DFT results

Formula	Symmetry	Theory	Remark	Result
MnPa4O10	I4/m	Boltzmann equation in r2SCAN+U	without scattering by electrons or spins; metallic, and in good metals electrons carry most of the heat; the lattice part leaves out scattering by electrons, so may be too high	lattice thermal conductivity anisotropy κ_max/κ_min at 300 K (r2SCAN+U, BTE) 1.12; smallest principal value of the lattice thermal conductivity tensor at 300 K from the Boltzmann transport equation with r²SCAN+U 4.88 W m⁻¹ K⁻¹; isotropically averaged lattice contribution to the thermal conductivity at 300 K (DFT+U, r2SCAN functional) 5.08 W m⁻¹ K⁻¹
monoclinic CuNa4O3	#9	Boltzmann equation in r2SCAN+U	without scattering by spins	lattice thermal conductivity anisotropy κ_max/κ_min at 300 K (r2SCAN+U, BTE) 1.22; smallest principal value of the lattice thermal conductivity tensor at 300 K from the Boltzmann transport equation with r²SCAN+U 1.03 W m⁻¹ K⁻¹; isotropically averaged lattice contribution to the thermal conductivity at 300 K (DFT+U, r2SCAN functional) 1.14 W m⁻¹ K⁻¹
orthorhombic nickel selenate (NiSeO4)	#63	Boltzmann equation in r2SCAN+U	without scattering by spins	lattice thermal conductivity anisotropy κ_max/κ_min at 300 K (r2SCAN+U, BTE) 1.43; smallest principal value of the lattice thermal conductivity tensor at 300 K from the Boltzmann transport equation with r²SCAN+U 9.27 W m⁻¹ K⁻¹; isotropically averaged lattice contribution to the thermal conductivity at 300 K (DFT+U, r2SCAN functional) 10.86 W m⁻¹ K⁻¹
Na2Cu5Si4O14	P-1	Boltzmann equation in r2SCAN+U	without scattering by spins	lattice thermal conductivity anisotropy κ_max/κ_min at 300 K (r2SCAN+U, BTE) 3.90; lattice thermal conductivity along the least conductive direction at 300 K (r2SCAN+U) 1.87 W m⁻¹ K⁻¹; κl,avg (300 K, phonon BTE, r2SCAN+U) 5.30 W m⁻¹ K⁻¹